Simulation summary

An added Si atom (bonded to 3 C at 1.88 to 1.95 Å and 1 Si at 2.58 Å; 2.6 Å into the 4H-SiC from the interface) at Si on C's site (charge +2; 2.6 Å into the 4H-SiC from the interface) in a stack of SiO2 on a 4H-SiC(11-20) substrate was studied in r2SCAN ΔSCF on HSE06 geometries (remark: atoms' shifts narrowly missed their lab check; one small model of the interface; includes a wider rearrangement of the stack; atoms move off their sites; the frozen core made Si's shifts 12% too large in test molecules; not converged with the cell's size), where its Si 2p CLS vs. the mean BE inside defect-free 4H-SiC equals 0.44 eV.